According to r²SCAN, the (0001) facet of La3Co3Bi [P63/m] (6.3 Å slab) has a mean distance to the nearest neighbour of 2.348 Å, a distance between the film's outermost nuclei of 4.580 Å and a shortest distance between two atoms of 2.068 Å.

At the BEEF-vdW level, the (010) facet of Mg2ZrIr3 [Cmmm] (13.4 Å slab) shows a work function of 4.63 eV.

At the r²SCAN level, Nb-site Si in δ′-NbN [P63/mmc] (1/18 substitution) shows a lattice constant a of 2.969 Å, a lattice constant c of 5.596 Å, a mean distance from the doped site to its 6 nearest neighbours of 2.309 Å and a change in volume per atom of 0.181 %.

According to HSE06, a slab cut parallel to the (110) plane of MnPtCuAl (thickness t ≈ 11 Å) has a net moment of 1.10 μB per atom.

According to HSE06, the (110) facet of Nb4WMo5 [P4/mmm] (6.8 Å slab) (remark: doubtful: it includes the strain energy of another functional's geometry) has a surface energy of 3.15 J/m².

At the HSE06 level, CaYCuTe3 [P21/m] shows a calculated smallest direct gap of 1.151 eV.

At the r²SCAN level, the (010) facet of InAuZrTe3 [Cmcm] (14.9 Å slab) shows a density of states within about 0.2 eV of the Fermi level of 0.115 states/eV per atom.

At the r²SCAN level, a (101) film of Ca5Ag4Zn (about 7 Å thick ({510} on the underlying cubic axes), with Cu for the outermost Ag) shows a work function of 3.16 eV.